{"formula": "Ga3N2As", "sg": "Imm2", "xc": "DFT-PBEsol", "E_form [eV/atom]": -0.3}